Calculated properties

- Ga5NiU (space group P4/mmm): r²SCAN average QTAIM atomic volume of U 20.4 Å^3, average QTAIM atomic volume of Ni 14.1 Å^3, average QTAIM atomic volume of Ga 17.3 Å^3
- ReMnIr6 (space group P4/mmm): r²SCAN average QTAIM atomic volume of Re 12.5 Å^3, average QTAIM atomic volume of Mn 9.3 Å^3, average QTAIM atomic volume of Ir 15.2 Å^3
- La5Y7 (space group C2/m): r²SCAN average QTAIM atomic volume of La 38.2 Å^3, average QTAIM atomic volume of Y 32.8 Å^3
- C2Hf3O (space group C2/m): r²SCAN average QTAIM atomic volume of Hf 11.5 Å^3, average QTAIM atomic volume of C 13.7 Å^3, average QTAIM atomic volume of O 12.0 Å^3
- Cu5Ga2Ni (space group Pbam): r²SCAN average QTAIM atomic volume of Ni 12.0 Å^3, average QTAIM atomic volume of Cu 11.7 Å^3, average QTAIM atomic volume of Ga 12.4 Å^3
- C13H19NO (space group Cc): r2SCAN+rVV10 average QTAIM atomic volume of C 8.4 Å^3, average QTAIM atomic volume of H 6.5 Å^3, average QTAIM atomic volume of O 14.8 Å^3, average QTAIM atomic volume of N 21.9 Å^3
- InN4ReSr2 (space group P-1): r²SCAN average QTAIM atomic volume of Sr 18.3 Å^3, average QTAIM atomic volume of In 27.4 Å^3, average QTAIM atomic volume of Re 13.0 Å^3, average QTAIM atomic volume of N 17.3 Å^3
- BaGaSn (space group P-6m2): r²SCAN average QTAIM atomic volume of Ba 30.4 Å^3, average QTAIM atomic volume of Ga 28.5 Å^3, average QTAIM atomic volume of Sn 36.6 Å^3
- As4Cr3Mn (space group P2/m): r²SCAN average QTAIM atomic volume of Cr 11.3 Å^3, average QTAIM atomic volume of Mn 11.5 Å^3, average QTAIM atomic volume of As 23.0 Å^3
- La2RuAg (space group P2/m): r²SCAN average QTAIM atomic volume of La 23.0 Å^3, average QTAIM atomic volume of Ru 26.2 Å^3, average QTAIM atomic volume of Ag 29.1 Å^3
- BiLi2O6Pa (space group R-3): r²SCAN average QTAIM atomic volume of Li 3.2 Å^3, average QTAIM atomic volume of Bi 12.4 Å^3, average QTAIM atomic volume of Pa 15.8 Å^3, average QTAIM atomic volume of O 15.1 Å^3
- Rb3S4V (space group Pnma): r2SCAN+rVV10 average QTAIM atomic volume of Rb 27.9 Å^3, average QTAIM atomic volume of V 9.7 Å^3, average QTAIM atomic volume of S 36.1 Å^3
- CrP2S6 (space group R3): r2SCAN+rVV10 average QTAIM atomic volume of Cr 9.9 Å^3, average QTAIM atomic volume of P 10.9 Å^3, average QTAIM atomic volume of S 25.8 Å^3
- GaSn3V12 (space group Pmmm): r²SCAN average QTAIM atomic volume of V 13.1 Å^3, average QTAIM atomic volume of Ga 18.6 Å^3, average QTAIM atomic volume of Sn 22.9 Å^3
- Br3GeK (space group Pna2_1): r2SCAN+rVV10 average QTAIM atomic volume of K 22.1 Å^3, average QTAIM atomic volume of Ge 19.2 Å^3, average QTAIM atomic volume of Br 39.7 Å^3
- Ga16Ni3Y4 (space group P4/mmm): r²SCAN average QTAIM atomic volume of Y 15.1 Å^3, average QTAIM atomic volume of Ni 14.5 Å^3, average QTAIM atomic volume of Ga 18.3 Å^3
- C4CrSc3 (space group Immm): r²SCAN average QTAIM atomic volume of Sc 9.7 Å^3, average QTAIM atomic volume of Cr 12.3 Å^3, average QTAIM atomic volume of C 12.8 Å^3
- Au2In2Sr (space group Pnma): r²SCAN average QTAIM atomic volume of Sr 20.1 Å^3, average QTAIM atomic volume of Au 29.4 Å^3, average QTAIM atomic volume of In 22.6 Å^3
- Bi2ScSr2 (space group Ibam): r2SCAN+rVV10 average QTAIM atomic volume of Sr 23.2 Å^3, average QTAIM atomic volume of Sc 15.6 Å^3, average QTAIM atomic volume of Bi 59.6 Å^3
- Ti3NiIr2Zn2Al (space group Amm2): r²SCAN average QTAIM atomic volume of Ti 9.8 Å^3, average QTAIM atomic volume of Ni 17.9 Å^3, average QTAIM atomic volume of Ir 23.8 Å^3, average QTAIM atomic volume of Zn 13.8 Å^3, average QTAIM atomic volume of Al 7.5 Å^3
- B4Ba2Ir2Rh3 (space group Fmmm): r²SCAN average QTAIM atomic volume of Ba 21.6 Å^3, average QTAIM atomic volume of Rh 17.2 Å^3, average QTAIM atomic volume of Ir 18.4 Å^3, average QTAIM atomic volume of B 8.8 Å^3
- brannerite-type CuO6V2 (space group C2/m): r²SCAN average QTAIM atomic volume of Cu 9.1 Å^3, average QTAIM atomic volume of V 6.8 Å^3, average QTAIM atomic volume of O 12.7 Å^3
- Nb2MoSn (space group P42/mmc): r²SCAN average QTAIM atomic volume of Nb 16.3 Å^3, average QTAIM atomic volume of Mo 18.2 Å^3, average QTAIM atomic volume of Sn 20.5 Å^3
- Ba7Bi2O2Sn (space group I4/mmm): r2SCAN+rVV10 average QTAIM atomic volume of Ba 29.3 Å^3, average QTAIM atomic volume of Sn 56.0 Å^3, average QTAIM atomic volume of Bi 62.0 Å^3, average QTAIM atomic volume of O 16.7 Å^3